Calculated properties

At the TM level, Ge substituting for As (site 5 of 8) in InGa3Al4As8 [Cm] (1 in 24) (remark: doubtful: it includes the strain energy of another functional's geometry) shows a substitutional energy of 1.76 eV. At the DFT (PBEsol) level, tetragonal Y4RuPt3 [P4/mmm] shows a DOS within ~0.4 eV of E_F of 0.445 states/eV per atom.